DFT results

Crystal	Symmetry	Theory	Volume [Å³ per atom]
orthorhombic ZrTiSi₂	#26	PET-OMat-S (machine-learned potential)	16
orthorhombic SrCaNbTiO₆	#47	PBE	13